r2SCAN+rVV10 gives La₃Ge₂Br₂Cl [C2/m, #12] (ISPIN = 1) a density of 5.80 g/cm³, a cohesive energy of 4.86 eV/atom and a states at Fermi level of 0.281 per eV per atom.

r2SCAN+rVV10 gives Bi₂In₂Tl [P-3m1, #164] a magnetic moment of 0.0 μB per atom.

r2SCAN+rVV10 with independent particles and HSE06's gap, where absorption reaches 1 per μm gives Tc₃O₈F₅ [P-1, #2] a photon energy at which absorption reaches 1 per μm of 3.64 eV.

r2SCAN+rVV10 gives Cs2S2 [P63/mmc] an energy above competing phases of 8 meV/atom.